Formula & System & Functional & Remark & Result \\
\hline
pristine monoclinic ZrO$_{2}$($\bar{1}$11) & Si atom (bonded to 3 H and Si, and to O of the surface) of intact adsorbed Si2H6, surface coverage 0.75 nm⁻² & PBEsol ΔSCF on r2SCAN+rVV10 geometries & its lab check passed, but had no case like this; at best metastable, as a reacted form is lower & Si 2p3/2 core ionization energy (relative to the vacuum level of the surface with no adsorbate, calibrated using one experimental peak) 105.56 eV \\
OH/H-terminated Ge(100)-(2×1) (one of each per dimer, all OH on the same side of the dimer row) & Si atom (in ClH2Si; bonded to 2 H and Cl, and to O of the surface) of the adsorbed product of the step O-H* + SiH2Cl2 → O-SiH2Cl* + HCl, surface coverage 0.78 nm⁻² & HSE06 ΔSCF on r2SCAN+rVV10 geometries & its lab check passed, but had no case like this; the product may have lower forms & Si 2p3/2 core ionization energy (relative to the vacuum level of the surface with no adsorbate, calibrated using one experimental peak) 106.72 eV \\
β-Si3N4(0001) with 6.0 NH2 and 6.0 NH per nm² & Si atom (in a molecule with no bond to the surface; bonded to 2 H and 2 N) of intact adsorbed SiH2(NEt2)2, coverage 0.67 per nm² & r2SCAN ΔSCF on r2SCAN+rVV10 geometries & its lab check passed, but had no case like this & Si 2p3/2 core ionization energy (relative to the vacuum level of the surface with no adsorbate, calibrated using one experimental peak) 105.43 eV; Si 2p3/2 BE shift from the substrate signal 0.76 eV; initial-state Si 2p3/2 chemical shift referenced to the substrate signal 0.19 eV; final-state contribution to the Si 2p3/2 core-level shift relative to the substrate peak 0.57 eV \\
clean C54-TiSi$_{2}$(001) & Si atom (bonded to 2 H, and to 2 Si and Ti of the surface) of intact adsorbed SiH2, surface coverage 0.64 nm⁻² & RPBE ΔSCF on r2SCAN+rVV10 geometries & its lab check passed, but had no case like this; the thin slab distorts; the surface is metastable, as it has a lower form & E$_{B}$(Si 2p3/2) (E$_{F}$ = 0, calibrated to one experimental line) 99.75 eV; Si 2p3/2 BE shift from the substrate signal 0.67 eV \\
Si$_{0.5}$Ge$_{0.5}$(100) slab with one Si-bound OH and one Ge-bound H per dimer, alternating between the two sides of the row & surface Si atom (bonded to O and 2 Ge, and to O of the adsorbate; 1.2 Å below the adsorbate-free surface's top heavy atom) beside adsorbed atomic O, surface coverage 0.82 nm⁻² & HSE06 ΔSCF on r2SCAN+rVV10 geometries & one random arrangement of the alloy; a bond of the surface opens & Si 2p3/2 core ionization energy (relative to the vacuum level of the surface with no adsorbate, calibrated using one experimental peak) 105.35 eV; Si 2p3/2 BE shift from the substrate signal 1.61 eV \\
α-cristobalite SiO2(101) with 4.9 single silanols per nm² & Si atom (in C6H18ClSb2Si2; bonded to 3 C and Sb; one of 2 alike) of the adsorbed product of the step O-SbCl2* + Sb(SiMe3)3 → O-SbCl(Sb(SiMe3)2)* + SiMe3Cl (earlier: SbCl3 binds at O-H and loses Cl as HCl), coverage 0.61 per nm² & r2SCAN ΔSCF on r2SCAN+rVV10 geometries & its lab check passed, but had no case like this; the product may have lower forms; less sure, as electrons probably drifted into a level that the hole pulls down & Si 2p3/2 core ionization energy (relative to the vacuum level of the surface with no adsorbate, calibrated using one experimental peak) 105.44 eV; Si 2p3/2 BE shift from the substrate signal -3.21 eV; final-state contribution to the Si 2p3/2 core-level shift relative to the substrate peak -1.15 eV \\
clean Si-Co-Si trilayer-terminated CoSi$_{2}$(111) & surface Si atom (bonded to 3 Co and 3 Si, and to Br of the adsorbate; 0.1 Å below the adsorbate-free surface's top heavy atom; one of 2 alike) beside reacted SiBr4 (split into Br2Si (on Co and Si) and 2 × Br (on Co and Si)), surface coverage 0.91 nm⁻² & r2SCAN ΔSCF on r2SCAN+rVV10 geometries & its lab check passed, but had no case like this; other products may be lower & E$_{B}$(Si 2p3/2) (E$_{F}$ = 0, calibrated to one experimental line) 99.38 eV; Si 2p3/2 BE shift from the substrate signal -0.01 eV; initial-state Si 2p3/2 chemical shift referenced to the substrate signal 0.14 eV; final-state contribution to the Si 2p3/2 core-level shift relative to the substrate peak -0.15 eV \\
bare Si(100), with buckled dimers (p(2×2)) & surface Si atom (bonded to 3 Si, and to C of the adsorbate; 0.3 Å below the adsorbate-free surface's top heavy atom) beside intact adsorbed Pt(MeCp)Me3, coverage 0.85 per nm² & PBEsol ΔSCF on r2SCAN+rVV10 geometries & its lab check passed, but had no case like this; partly dissociated, with a bond stretched by over 18%; at best metastable, as a reacted form is lower & Si 2p3/2 core ionization energy (relative to the vacuum level of the surface with no adsorbate, calibrated using one experimental peak) 104.53 eV; Si 2p3/2 BE shift from the substrate signal 0.19 eV \\
am-HfO$_{2}$ with a surface F concentration of 6.7 at./nm² & Si atom (in Cl5Si2; bonded to 3 Cl and Si) of reacted Si2Cl6 (split into Cl5FSi2 (with F from the slab, on Hf) and Cl (on Hf)), surface coverage 0.84 nm⁻² & r2SCAN ΔSCF on r2SCAN+rVV10 geometries & its lab check passed, but had no case like this; one small patch, and a learned potential made the glass; the surface is metastable, as it has a lower form; other products may be lower & Si 2p3/2 core ionization energy (relative to the vacuum level of the surface with no adsorbate, calibrated using one experimental peak) 109.09 eV \\
bare TiN(100) & Si atom (in SiH3; bonded to 3 H, and to N of the surface) of the adsorbed product of the step Si2H6 → SiH3* + SiH3*, coverage 0.86 per nm² & PBEsol ΔSCF on r2SCAN+rVV10 geometries & its lab check passed, but had no case like this; the product may have lower forms & E$_{B}$(Si 2p3/2) (E$_{F}$ = 0, calibrated to one experimental line) 101.62 eV \\
(0001)-oriented α-Al$_{2}$O$_{3}$ with its surface hydroxylated to 15.3 bridging OH per nm² & Si atom (in a molecule with no bond to the surface; bonded to 4 O) of intact adsorbed Si(OEt)4, surface coverage 0.73 nm⁻² & PBEsol ΔSCF on r2SCAN+rVV10 geometries & its lab check passed, but had no case like this & Si 2p3/2 core ionization energy (relative to the vacuum level of the surface with no adsorbate, calibrated using one experimental peak) 106.87 eV \\
bare GaN(10-10) & Si atom (in H7NSi3; bonded to 3 H and N) of reacted trisilylamine (split into H7NSi3 (on N) and 2 × H (on Ga)), coverage 1.01 per nm² & HSE06 ΔSCF on r2SCAN+rVV10 geometries & its lab check passed, but had no case like this; other products may be lower & Si 2p3/2 core ionization energy (relative to the vacuum level of the surface with no adsorbate, calibrated using one experimental peak) 106.53 eV \\
bare diamond(100), with symmetric dimers (2×1) & Si atom (in C2H6ClSi; bonded to 2 C and Cl, and to C of the surface) of reacted SiMe3Cl (split into C2H6ClSi (on C) and CH3 (on C)), surface coverage 0.99 nm⁻² & HSE06 ΔSCF on r2SCAN+rVV10 geometries & its lab check passed, but had no case like this; other products may be lower & Si 2p3/2 core ionization energy (relative to the vacuum level of the surface with no adsorbate, calibrated using one experimental peak) 106.71 eV \\
a-Si$_{2}$N$_{2}$O terminated by NH$_{2}$ (1.7 nm⁻²), OH (3.4 nm⁻²) and NH (3.4 nm⁻²) & surface Si atom (bonded to 2 O and N, and to O of the adsorbate; 1.7 Å below the adsorbate-free surface's top heavy atom) beside reacted O3 (split into O2 (on Si) and H2NO (with NH2 from the slab, with no bond to the surface)), surface coverage 0.85 nm⁻² & PBEsol ΔSCF on r2SCAN+rVV10 geometries & its lab check passed, but had no case like this; one small patch, and a learned potential made the glass; the surface is metastable, as it has a lower form; other products may be lower & Si 2p3/2 core ionization energy (relative to the vacuum level of the surface with no adsorbate, calibrated using one experimental peak) 107.11 eV; Si 2p3/2 BE shift from the substrate signal 0.65 eV \\
Ru(0001) slab with an ordered (2×2) overlayer of O adatoms in threefold hcp positions (¼ monolayer) & Si atom (bonded to 4 Br, and to O of the surface) of intact adsorbed SiBr4, surface coverage 0.99 nm⁻² & r2SCAN ΔSCF on r2SCAN+rVV10 geometries & its lab check passed, but had no case like this; at best metastable, as a reacted form is lower & E$_{B}$(Si 2p3/2) (E$_{F}$ = 0, calibrated to one experimental line) 102.17 eV \\
clean (10$\bar{1}$0) surface of AlN & Si atom (in H7NSi3; bonded to 2 H and N, and to N of the surface; one of 2 alike) of reacted trisilylamine (split into H7NSi3 (on N) and 2 × H (on Al)), surface coverage 1.08 nm⁻² & PBEsol ΔSCF on r2SCAN+rVV10 geometries & its lab check passed, but had no case like this; other products may be lower & Si 2p3/2 core ionization energy (relative to the vacuum level of the surface with no adsorbate, calibrated using one experimental peak) 106.48 eV \\